Crystal; System; Functional; Remark; Result
amorphous oxide of In and Zn in the atomic ratio 1:3; "Zn atom (bonded to 5 O; 2.57 Å from the defect) at interstitial H (charge +1; as a hydroxyl; nearest metals Zn at 2.3 Å, Zn at 2.4 Å, Zn at 2.4 Å, Zn at 2.6 Å and Zn at 2.6 Å)"; r2SCAN; "not checked against measurements; a learned potential made the glass; without the cell's charged background, about 0.2 eV higher per unit of positive charge; with the core hole its sign may differ"; "initial-state Zn 1s binding-energy shift (relative to its element's mean in the defect-free film) 0.33 eV; initial-state Zn 1s binding-energy shift (relative to the same atom without the defect) 0.06 eV"
amorphous-phase InGaZnO4; "Ga atom (bonded to 5 O; 2.10 Å from the defect) at an O vacancy (charge +2; the missing O was bonded to 3 In and 1 Ga; nearest metals Ga at 2.1 Å, In at 2.3 Å, In at 2.4 Å, In at 2.5 Å and Zn at 3.1 Å)"; LAK on r2SCAN geometries; "such values missed their lab check; a learned potential made the glass; includes a lasting rearrangement of the glass"; quadrupole coupling C_Q of ⁷¹Ga 23.2 MHz
amorphous-phase In2O3; In atom (bonded to 6 O at 2.11 to 2.37 Å) (the lower in coupling of 2 such), defect-free, quenched sample 3; r2SCAN with semicore states; "such values missed their lab check, which had only other elements; a learned potential made the glass"; quadrupole coupling C_Q of ¹¹⁵In -220 MHz
free-standing (110) slab of monoclinic (P21/c) ZrO2 with 8 cation layers; with 4 H2O taken up on each face per 39 Å² cell; r2SCAN on r2SCAN+rVV10 geometries; not checked against measurements; energy relative to the bulk monoclinic (P21/c) phase and free H2O at 0 K -187.2 meV per cation
gaseous BMe3(NH3); -; PBE0-D3(BJ); -; "dipole moment 4.52 D; HOMO energy -7.39 eV; calculated HOMO-LUMO gap 6.64 eV; zero-point energy 406.2 kJ/mol; standard entropy at 298 K 341 J/(mol K); harmonic wavenumber of the strongest infrared band 3055 cm-1"
Si(100)-(2×1), with one H on each dimer atom; inhibitor layer of acetic acid (bound by AcOH + H* → C2H3O2* + H2), 1.18 nm² cell; ωB97M-V//r2SCAN+rVV10; "r2SCAN+rVV10 missed its lab check on layers' densities and losses; this layer may not form"; "reaction energy per added molecule (from 0 to 0.8 per nm²) -0.74 eV; reaction energy per added molecule (from 0.8 to 1.7 per nm²) -0.78 eV; reaction energy per added molecule (from 1.7 to 2.5 per nm²) -0.80 eV; reaction energy per added molecule (from 2.5 to 3.4 per nm²) -0.84 eV; reaction energy per added molecule (from 3.4 to 4.2 per nm²) -0.72 eV; reaction energy per added molecule (from 4.2 to 5.1 per nm²) -0.76 eV"
SrTiO3 with the perovskite structure; (111) film at -0.5% biaxial strain, space group P-1, pseudocubic axes a ≤ b ≤ c, single domain at 0 K and fixed strain; LDA; "the same calculation in r2SCAN+rVV10 missed its lab check; functionals disagree on whether it's polar; omits the quantum motion that keeps real SrTiO3 non-polar"; "permittivity between fields of ±1 MV/cm (normal to the film) 218; polarization induced by 1 MV/cm (normal to the film) 19.18 μC/cm²; energy density stored at 1 MV/cm (normal to the film) 7.47 J/cm³"
N on O's site in amorphous In-Ga-Zn oxide (In:Ga:Zn = 4:2:3); -; HSE06; "a learned potential made the glass; not checked against measurements, and a related check on crystals missed; a single hole may be bound too weakly"; standard deviation over sites of the effective correlation energy U 0.50 eV